DFT results

[DFT (r2SCAN)] RuAsP in Pmn21 (remark: signs depend on the cell's orientation): e15 component of the piezoelectric stress tensor = -0.11 C/m2, e24 component of the piezoelectric stress tensor = 0.00 C/m2, e31 component of the piezoelectric stress tensor = -0.15 C/m2, e32 component of the piezoelectric stress tensor = -0.15 C/m2, e33 component of the piezoelectric stress tensor = 0.02 C/m2
[r2SCAN+U and HSE06] Mn2GaCrO6 in P1 (remark: signs depend on the cell's orientation): e11 component of the piezoelectric stress tensor = 0.01 C/m2, e12 component of the piezoelectric stress tensor = -0.24 C/m2, e13 component of the piezoelectric stress tensor = -0.06 C/m2, e14 component of the piezoelectric stress tensor = 0.13 C/m2, e15 component of the piezoelectric stress tensor = -0.33 C/m2, e16 component of the piezoelectric stress tensor = 0.04 C/m2
[DFT (r2SCAN)] Ag6SeSF2 in P1 (remark: signs depend on the cell's orientation): e21 component of the piezoelectric stress tensor = 0.10 C/m2, e22 component of the piezoelectric stress tensor = 0.14 C/m2, e23 component of the piezoelectric stress tensor = 0.14 C/m2, e24 component of the piezoelectric stress tensor = 0.04 C/m2, e25 component of the piezoelectric stress tensor = -0.03 C/m2, e26 component of the piezoelectric stress tensor = -0.13 C/m2
[r2SCAN+rVV10 and r2SCAN] AgCd2GaSe4 in I-42m (remark: signs depend on the cell's orientation): e14 component of the piezoelectric stress tensor = -0.25 C/m2, e36 component of the piezoelectric stress tensor = -0.13 C/m2
[DFT (r2SCAN)] Na5Y4Si4O16F in I-4 (remark: signs depend on the cell's orientation): e14 component of the piezoelectric stress tensor = -0.07 C/m2, e15 component of the piezoelectric stress tensor = -0.02 C/m2, e31 component of the piezoelectric stress tensor = -0.26 C/m2, e36 component of the piezoelectric stress tensor = -0.13 C/m2
[r2SCAN+rVV10 and r2SCAN] ZrTiS6 in Pm (remark: signs depend on the cell's orientation): e31 component of the piezoelectric stress tensor = -0.02 C/m2, e32 component of the piezoelectric stress tensor = 0.02 C/m2, e33 component of the piezoelectric stress tensor = 0.09 C/m2, e35 component of the piezoelectric stress tensor = 0.00 C/m2
[r2SCAN+rVV10 and r2SCAN] Mg4TeSe3 in R3m (remark: signs depend on the cell's orientation): e15 component of the piezoelectric stress tensor = -0.12 C/m2, e22 component of the piezoelectric stress tensor = 0.17 C/m2, e31 component of the piezoelectric stress tensor = -0.11 C/m2, e33 component of the piezoelectric stress tensor = 0.27 C/m2
[r2SCAN+U and HSE06] SrLaFeRuO6 in Pc (remark: signs depend on the cell's orientation): e31 component of the piezoelectric stress tensor = 0.08 C/m2, e32 component of the piezoelectric stress tensor = -0.03 C/m2, e33 component of the piezoelectric stress tensor = -0.05 C/m2, e35 component of the piezoelectric stress tensor = -0.14 C/m2
[DFT (r2SCAN)] Ho(CH3ON)2(HCO2)3 in C2 (remark: signs depend on the cell's orientation): e34 component of the piezoelectric stress tensor = -0.04 C/m2, e36 component of the piezoelectric stress tensor = -0.12 C/m2
[DFT (r2SCAN)] ScSnF7 in P21 (remark: signs depend on the cell's orientation): e14 component of the piezoelectric stress tensor = -0.02 C/m2, e16 component of the piezoelectric stress tensor = 0.05 C/m2, e21 component of the piezoelectric stress tensor = -0.35 C/m2, e22 component of the piezoelectric stress tensor = -0.37 C/m2, e23 component of the piezoelectric stress tensor = -0.24 C/m2, e25 component of the piezoelectric stress tensor = -0.07 C/m2
[r2SCAN+U and HSE06] ScAlV2O6 in P1 (remark: signs depend on the cell's orientation): e21 component of the piezoelectric stress tensor = -0.34 C/m2, e22 component of the piezoelectric stress tensor = -0.22 C/m2, e23 component of the piezoelectric stress tensor = -0.08 C/m2, e24 component of the piezoelectric stress tensor = 0.82 C/m2, e25 component of the piezoelectric stress tensor = 0.00 C/m2, e26 component of the piezoelectric stress tensor = -0.58 C/m2
[r2SCAN+U and HSE06] BaDyFe4O7 in P1 (remark: signs depend on the cell's orientation): e11 component of the piezoelectric stress tensor = -0.20 C/m2, e12 component of the piezoelectric stress tensor = 0.16 C/m2, e13 component of the piezoelectric stress tensor = 0.56 C/m2, e14 component of the piezoelectric stress tensor = -0.70 C/m2, e15 component of the piezoelectric stress tensor = 0.58 C/m2, e16 component of the piezoelectric stress tensor = -0.01 C/m2